Calculated properties

When a-Sm0.7Sr0.3O1.35 on top of 4H-SiC is calculated with dielectric-dependent PBE0 (remark: a learned potential made the glass; 4f levels left out), the calculated band-gap energy of the gate insulator is 4.988 eV.